First-principles data

At the rev-vdW-DF2 level, the reaction Al(Me-amd)(CH3)2* → Al(Me-amd)(CH3)* + CH3* on Al-terminated NiAl(100) (Me-amd: N,N'-dimethylacetamidinate) (remark: this method missed its lab check; close to its periodic image, so may depend on the cell's size) shows an activation barrier relative to the adsorbed reactant of 0.51 eV and an E_a,app (from the gas-phase reactant) of -2.56 eV.